Simulation summary

- CoSi (space group R-3m): WC DOS within ~0.4 eV of E_F 0.693 states/eV per atom, spin polarization around the Fermi energy -37.23 %, highest spin magnetic moment among all atomic sites 0.492 μ_B